{"compound": "BaNi2P2(100) surface", "space_group": "I4/mmm", "system": "7.9 Å thick", "method": "PBE", "⟨dNN⟩ [Å]": 2.424, "vertical distance between the film's topmost and bottommost nuclei [Å]": 6.202, "shortest interatomic distance [Å]": 2.165}
{"compound": "Y2OTe2", "space_group": "P-6m2", "system": "(11-20) surface, 4.0 Å film", "method": "PBE", "⟨dNN⟩ [Å]": 2.605, "vertical distance between the film's topmost and bottommost nuclei [Å]": 2.590, "shortest interatomic distance [Å]": 2.022}
{"compound": "WMo3N4(11-20) surface", "space_group": "P-6m2", "system": "4.3 Å thick", "method": "PBEsol", "⟨dNN⟩ [Å]": 2.055, "vertical distance between the film's topmost and bottommost nuclei [Å]": 2.695, "shortest interatomic distance [Å]": 2.017}
{"compound": "VCr2O6(001) surface", "space_group": "P4_2/mnm", "system": "17.1 Å thick", "method": "PBEsol", "⟨dNN⟩ [Å]": 1.838, "vertical distance between the film's topmost and bottommost nuclei [Å]": 15.69, "shortest interatomic distance [Å]": 1.779}
{"compound": "beta-molybdenum ditelluride", "system": "freestanding sheet, 3-layer", "method": "PBE+D3(BJ)", "⟨dNN⟩ [Å]": 2.731, "z_max − z_min of the atomic positions [Å]": 17.44, "average interlayer distance d [Å]": 6.662}
{"compound": "Mg2AgZn(110) surface", "space_group": "Fm-3m", "system": "7.0 Å thick", "method": "PBE", "⟨dNN⟩ [Å]": 2.862, "vertical distance between the film's topmost and bottommost nuclei [Å]": 4.820, "shortest interatomic distance [Å]": 2.840}
{"compound": "Sr", "space_group": "Fm-3m", "system": "(001) surface, 18.0 Å film", "method": "PBE", "⟨dNN⟩ [Å]": 4.239, "vertical distance between the film's topmost and bottommost nuclei [Å]": 15.07, "shortest interatomic distance [Å]": 4.231}
{"compound": "Mg2SSe", "space_group": "R3m", "system": "(11-20) surface, 18.2 Å film", "method": "LDA", "⟨dNN⟩ [Å]": 2.432, "vertical distance between the film's topmost and bottommost nuclei [Å]": 16.81, "shortest interatomic distance [Å]": 2.341}
{"compound": "2H-WSSe", "system": "freestanding sheet, 3-layer", "method": "PBE+D3(BJ)", "⟨dNN⟩ [Å]": 2.454, "z_max − z_min of the atomic positions [Å]": 15.77, "average interlayer distance d [Å]": 6.253}
{"compound": "TiRe", "space_group": "Cmmm", "system": "(010) surface, 4.6 Å film", "method": "PBE", "⟨dNN⟩ [Å]": 2.598, "vertical distance between the film's topmost and bottommost nuclei [Å]": 2.330, "shortest interatomic distance [Å]": 2.532}
{"compound": "Fe2SSe", "space_group": "P4mm", "system": "freestanding sheet, 1 ML", "method": "rev-vdW-DF2", "⟨dNN⟩ [Å]": 2.193, "z_max − z_min of the atomic positions [Å]": 2.614, "lattice parameter along the a axis [Å]": 3.608}
{"compound": "tetragonal tungsten trioxide(100) surface", "space_group": "P4/ncc", "system": "10.5 Å thick", "method": "PBEsol", "⟨dNN⟩ [Å]": 1.782, "vertical distance between the film's topmost and bottommost nuclei [Å]": 10.50, "shortest interatomic distance [Å]": 1.699}
{"compound": "Hf2Pt2SeS7", "system": "sheet", "method": "PBEsol", "⟨dNN⟩ [Å]": 2.449, "z_max − z_min of the atomic positions [Å]": 3.155, "lattice parameter along the a axis [Å]": 3.589, "b [Å]": 11.91, "average distance from Se to its 3 nearest neighbors [Å]": 2.476, "average distance from S to its 3 nearest neighbors [Å]": 2.476}
{"compound": "zinc-blende gallium bismuthide(110) surface", "space_group": "F-43m", "system": "13.4 Å thick", "method": "PBEsol", "⟨dNN⟩ [Å]": 2.733, "vertical distance between the film's topmost and bottommost nuclei [Å]": 11.80, "shortest interatomic distance [Å]": 2.720}
{"compound": "NbMn2Al(110) surface", "space_group": "Fm-3m", "system": "8.5 Å thick", "method": "PBE", "⟨dNN⟩ [Å]": 2.564, "vertical distance between the film's topmost and bottommost nuclei [Å]": 6.495, "shortest interatomic distance [Å]": 2.541}
{"compound": "In (indium)", "system": "thin film exposing the (001) face, roughly 11 Å in thickness, outermost In sites occupied by Sn", "method": "PBEsol", "⟨dNN⟩ [Å]": 3.262, "z_max − z_min of the atomic positions [Å]": 9.001, "distance from a substituent to the closest unsubstituted atom of the slab [Å]": 3.256}